When Cl₂Cs₃F in P-3m1, no. 164 is calculated with DFT-r2SCAN (remark: doubtful: two programs disagree under PBEsol; without LO-TO splitting), the highest zone-center phonon is 174 cm-1.
When V2WMo in Fm-3m (at 3 GPa) is calculated with SevenNet-0 (machine-learned potential) (remark: without LO-TO splitting), the highest zone-center phonon is 169 cm-1.